First-principles data

| Formula | System | Method | Solute-to-nearest-Rh distance for the N solute [Å] | Bader charge of solute N [e] | Voronoi cell volume of the N solute [Å3] |
|---|---|---|---|---|---|
| N solute atom in the Σ7 (321)/[-111] symmetric tilt GB in face-centred cubic Rh | lowest-energy site, one solute atom per 0.81 nm² | r²SCAN | 1.93 | -0.85 | 9.6 |